At the LAK on r²SCAN geometries level, a Ga atom (neighbours O at 1.82, 1.87, 2.04 and 2.12 Å; H at 1.69 Å; nearest metal Zn at 2.72 Å; 1.67 Å from the defect) at an O vacancy holding one H (charge +1; as H on metal; the missing O was bonded to 2 In and 1 Ga; nearest metals Ga at 1.7 Å, In at 2.2 Å, In at 2.3 Å, Ga at 3.0 Å and Zn at 3.1 Å) in amorphous InGaZnO4 of low density (4.75 g/cm³) (remark: such values missed their lab check; a learned potential made the glass) shows a quadrupole coupling C_Q of ⁷¹Ga of 16.7 MHz and a field-gradient asymmetry η of 0.46.

At the r2SCAN meta-GGA level, SZn (F-43m, cubic) (sheared along [11-2] on (111), cell otherwise free to relax) shows a shear modulus (at small strain) of 26.9 GPa.

At the HSE06 hybrid DFT level, Ir on Hf's site in monoclinic HfO2 (P21/c) (charge -2, spin 1/2, about C1 symmetry, nucleus: Ir with 4 O at 1.93 to 2.08 Å and 1 Hf at 2.85 Å, part of the defect and with the most spin) (remark: transition-metal guests' couplings missed their lab check; this charge is never the stable one; the orbital term is left out, and may be large; the isotropic part lacks core polarization; in a test radical the isotropic part was over 25% off the all-electron value) shows an axial ¹⁹³Ir hyperfine coupling b (A∥ = a + 2b) of -22.6 MHz.

At the r2SCAN meta-GGA level, Zr diffusion by exchange with a vacancy in CHf (Fm-3m, cubic) (occupying the Hf lattice site, associated with a missing Hf atom) (remark: not checked against measurements; a lower path may be missing; activation energies built on it missed their lab check) shows a migration barrier (in all three dimensions) of 4.98 eV and a top of the highest hop in which the guest moves (above the lowest guest-vacancy pair) of 4.89 eV.

According to transition-state theory on RPBE with PBEsol's prefactor, a single Sb adatom on the Rh(110) surface (remark: the same calculation in r2SCAN+rVV10 missed its lab check on barriers) has a rate per path of hopping in the easiest direction (25 °C) of 2100 s⁻¹, a rate per path of hopping in the easiest direction (100 °C) of 130000 s⁻¹, a rate per path of hopping in the easiest direction (250 °C) of 1.4e+07 s⁻¹ and a rate per path of hopping in the easiest direction (400 °C) of 1.9e+08 s⁻¹.

According to r²SCAN+rVV10, a C atom (in a molecule with no bond to the surface; bonded to 3 H and C) of intact adsorbed Si(nPr)(OMe)3 on (101)-oriented α-cristobalite SiO2 with surface concentrations of 2.4 × 10¹⁴ OSi(CH3)3/cm² and 2.4 × 10¹⁴ OH/cm² (0.61 nm⁻² coverage) (remark: one of several forms of this termination) has a bond length C-H of 1.09 Å, a bond length C-C of 1.52 Å and a height above the adsorbate-free surface's top heavy atom of 2.8 Å.

According to r²SCAN ΔSCF on r²SCAN+rVV10 geometries, an I atom (bonded to Ti, and to Ru of the surface; one of 2 alike) of intact adsorbed TiI4 on clean Ru(0001) (0.99 nm⁻² coverage) (remark: not checked against measurements; partly dissociated, with a bond stretched by over 18%; at best metastable, as a reacted form is lower) has a core-level I 3d5/2 binding-energy shift (relative to I bonded to Ti in gaseous titanium tetraiodide, after adding the adsorbate-free surface's work function) of -1.48 eV, an initial-state part of the I 3d5/2 shift (relative to I bonded to Ti in gaseous titanium tetraiodide, after adding the adsorbate-free surface's work function) of 0.63 eV and a final-state (screening) part of the I 3d5/2 shift (relative to I bonded to Ti in gaseous titanium tetraiodide, after adding the adsorbate-free surface's work function) of -2.11 eV.

According to HSE06 hybrid DFT, a regular Si-O bond near the Al2O3/Si(001) interface (0.0 Å into the Si from interface 1, the upper (001) face of Si against Al2O3, total charge 0, reaction: Si-O + HF → Si-F + H-O) (remark: one path at one site in one model; not checked against measurements) has an energy of the initial state relative to the neutral site alone and HF in the gas of -0.36 eV, an energy of the transition state relative to the neutral site alone and HF in the gas of 2.01 eV and an energy of the final state relative to the neutral site alone and HF in the gas of 1.01 eV.

According to r2SCAN meta-GGA, a Ga atom (bonded to 4 O at 1.81 to 1.87 Å) in amorphous In-Ga-Zn oxide (In:Ga:Zn = 2:3:1) (defect-free, quenched sample 8) (remark: such values missed their lab check; a learned potential made the glass) has a quadrupole coupling C_Q of ⁷¹Ga of -11.0 MHz and a field-gradient asymmetry η of 0.21.

According to r²SCAN on HSE06 geometries, Zn on Al's site next to Zr on Al's site in α-Al2O3 (R-3c) (charge -1, spin 1/2, about C1 symmetry, nucleus: O with 3 Al at 1.82 to 1.94 Å and 1 Zr at 2.09 Å, 2.09 Å from the atom with the most spin) (remark: in a test radical the isotropic part was over 25% off the all-electron value) has an isotropic ¹⁷O hyperfine coupling a of -3.41 MHz and an axial ¹⁷O hyperfine coupling b (A∥ = a + 2b) of -5.14 MHz.

According to DD-PBE0 on HSE06 geometries, a defect pair of Ga-site B and Ga-site Fe (B_Ga–Fe_Ga) in GaN (charge +1, spin 3, about C1 symmetry, nucleus: Fe with 4 N at 1.94 to 2.06 Å, part of the defect and with the most spin) (remark: a state with opposed spins is lower; not HSE06's ground state) has a net spin on the atom (in its Voronoi cell) of 4.080 electrons.

According to RPBE//rev-vdW-DF2, the elementary step cyclo[CH2CH2CH2CH2CH2]* → cyclo[CH2CH2CH2CH2CH]* + H* on tetragonal MoSi2(110) with mixed Mo/Si termination (remark: not checked against measurements) has a reaction energy (each species adsorbed separately) of 0.69 eV.

At the DD-r²SCAN level, N on O's site in rhombohedral LaAlO3 (R-3c) (net spin 1 μB at charge +4 and 0 μB at charge +3) (remark: it has rearranged away from the named sites; such barriers missed their lab check, and real ones can be far lower) shows a Marcus capture barrier (electron capture at charge +4) of 2.37 eV, a classical capture barrier from the configuration-coordinate curves (hole capture at charge +3) of 0.05 eV and a Marcus capture barrier (hole capture at charge +3) of 0.06 eV.

At the DFT (PBEsol) level, Cr solute substituting for Nb at the edge dislocation with Burgers vector 1/2⟨111⟩ in Nb (Im-3m, cubic) (b = 1/2⟨111⟩, line direction ⟨112⟩, slip plane (110), defect spacing of 8.0 Å along the line) shows a distance from Cr to its nearest atom (at the core) of 2.39 Å, a Löwdin charge of Cr (at the core) of 0.33 e, a distance of its best site from the core's centre of 0.9 Å and an excess Voronoi volume of its best site in the clean core of -3.1 %.

At the ωB97M-V//ωB97X-D3(BJ) level, the gas-phase abstraction Ru(cymene)(chd) + OH → Ru(cyclo[C(CH(CH2)(CH3))CHCHC(CH3)CHCH])(chd) + H2O (chd: 1,3-cyclohexadiene, cymene: p-cymene) shows a Eckart tunneling factor at the highest transition state (100 °C) of 1, a Eckart tunneling factor at the highest transition state (200 °C) of 1, a Eckart tunneling factor at the highest transition state (300 °C) of 1 and a Eckart tunneling factor at the highest transition state (400 °C) of 1.

At the LAK on r²SCAN geometries level, an O atom (neighbours Ga at 1.93 Å (which has 4 O), Ga at 1.93 Å (4 O), Zn at 2.08 Å (3 O), Zn at 2.23 Å (4 O); 4.88 Å from the defect) at an O vacancy holding one H (charge 0; as H on metal; the missing O was bonded to 1 Ga and 3 Zn; nearest metals Ga at 1.7 Å, Zn at 2.0 Å, Zn at 2.8 Å, Zn at 3.1 Å and Ga at 3.5 Å) in Ga-Zn-O in the amorphous phase (Ga:Zn at. ratio 1:2) (remark: a learned potential made the glass; the structure isn't a minimum in HSE06; it may ionize in a larger cell; this form is never the stable one in HSE06) shows a net s spin on the atom (in its PAW sphere) of 0.010 electrons and a net p spin on the atom (in its PAW sphere) of 0.037 electrons.

According to TASK on r²SCAN geometries, MgZnO2 (Pmc21) with Ce on 3.12% of the Mg sites (6.6×10²⁰ cm⁻³) (ordered alloy, periodic array of neutral dopants, at the undoped r2SCAN lattice, no spin-orbit coupling) (remark: the same calculation in HSE06 missed its lab check) has a Fermi level above the valence band edge of 4.383 eV, a rise of the absorption edge of 0.609 eV, an optical effective mass of the electrons of 0.499 m_e and a unscreened plasma energy of 1.35 eV.

At the r2SCAN meta-GGA level, decohesion between adjacent (110) planes in AsB (F-43m, cubic) (boron and arsenic in the top layer of each fracture surface, split between planes spaced 1.69 Å apart) shows a traction (at a rigid opening of 0.15 Å) of 18.8 GPa, a traction (at a rigid opening of 0.3 Å) of 29.6 GPa, a traction (at a rigid opening of 0.45 Å) of 34.9 GPa, a traction (at a rigid opening of 0.6 Å) of 36.4 GPa, a traction (at a rigid opening of 0.8 Å) of 34.7 GPa and a traction (at a rigid opening of 1.05 Å) of 29.2 GPa.

At the rev-vdW-DF2 level, the reaction TiCpCl3* → TiCpCl2* + Cl* on Si-terminated C54-TiSi2(111) precovered with 17.6 Ti per nm² (slab area 1.36 × 10⁻¹⁴ cm² per cell) (remark: this method missed its lab check on clean surfaces' barriers; it binds differently on the clean surface) shows an energy of the transition state less that on the clean surface, both relative to the gas of -4.28 eV.

According to optB88-vdW//rev-vdW-DF2, SiH3SiHSiH3 adsorbed on the CH2CHCH2-precovered (1.7 nm⁻²), Ni/Si-terminated NiSi(111) surface (slab area 1.16 × 10⁻¹⁴ cm² per cell) (remark: the same calculation in rev-vdW-DF2 missed its lab check on clean surfaces) has a formation energy (against SiH4(g) and H2(g)) of -1.23 eV and a change in adsorption energy from the clean surface (positive if weaker) of -0.03 eV.

According to r²SCAN with HSE06 band edges, Be on Cd's site in zinc-blende CdS (F-43m) has an only stable charge of 0.00 e.

At the r2SCAN meta-GGA level, (100) cleavage with Ru replacing Ti atoms at the fracture plane in NTi (Fm-3m, cubic) (2.79 Ru/nm² (1 per 4 in-plane primitive cells), charge-neutral cell, cleaved between planes 2.12 Å apart, Ti and N in the outermost layer of both faces) shows a traction (at a rigid opening of 0.25 Å) of 28.7 GPa, a traction (at a rigid opening of 0.37 Å) of 30.7 GPa, a traction (at a rigid opening of 0.45 Å) of 30.1 GPa, a traction (at a rigid opening of 0.65 Å) of 24.7 GPa, a traction (at a rigid opening of 0.9 Å) of 16.5 GPa and a traction (at a rigid opening of 1.4 Å) of 7.15 GPa.

According to HSE06 ΔSCF on r²SCAN+rVV10 geometries, a surface Al atom (bonded to 4 N, and to Zr of the adsorbate; 1.0 Å below the adsorbate-free surface's top heavy atom) beside reacted ZrCp(NMe2)3 (split into C9H17N2Zr (on Al and N) and C2H6N (on Al)) on clean (10-10) surface of AlN (0.59 nm⁻² coverage) (remark: its lab check passed, but had no case like this; other products may be lower) has a core-level Al 2p3/2 binding-energy shift (relative to the substrate's own line) of 0.20 eV.

At the r2SCAN meta-GGA level, an O atom (bonded to 4 In; 2.36 Å from the defect) at an O vacancy (charge 0; the missing O was bonded to 3 In; nearest metals In at 1.7 Å, In at 2.0 Å, In at 2.2 Å, In at 3.2 Å and In at 3.3 Å) in amorphous In-Ga oxide (In:Ga = 2:1) (remark: not checked against measurements; a learned potential made the glass; with the core hole its sign may differ) shows an initial-state O 1s binding-energy shift (relative to its element's mean in the defect-free film) of 0.50 eV and an initial-state O 1s binding-energy shift (relative to the same atom without the defect) of 0.50 eV.